Calculated properties

SbAs7O20 [P1] by hybrid DFT (HSE06) -> calculated smallest direct gap 3.98 eV
Na₂Sn₃ON₂ [Cm, monoclinic] by hybrid DFT (HSE06) -> calculated smallest direct gap 1.92 eV
KMg4P3 [R-3m] by hybrid DFT (HSE06) -> calculated smallest direct gap 2.16 eV
Al₇Sb₂Te₈ [P1, triclinic] by hybrid DFT (HSE06) -> calculated smallest direct gap 2.47 eV, calculated band gap in the presence of spin-orbit coupling 2.33 eV